According to ωB97M-V/C-PCM//B3LYP-D4, Si–N bond cleavage by HF together with H₃O⁺ in the silicon nitride cluster model Si(NHSiH₃)(OH)₂-NHSiH₃ in aqueous solution (3 additional explicit water molecules, 1 M preassociated etchant, associative pathway) (remark: this method missed its lab check) has a Gibbs energy of the second intermediate relative to the separated reactants (adduct, 25 °C) of -17.6 kJ/mol, a Gibbs energy of the second transition state relative to the separated reactants (H transfer, 25 °C) of -17.0 kJ/mol and a Gibbs energy of the third intermediate relative to the separated reactants (adduct, 25 °C) of -57.9 kJ/mol.